Simulation summary

At the r2SCAN meta-GGA level, TlPt5As (P4/mmm) shows a compression modulus of 201 GPa. At the r2SCAN+U level, La3YCu28O48 (Fm-3) shows a compression modulus of 200 GPa.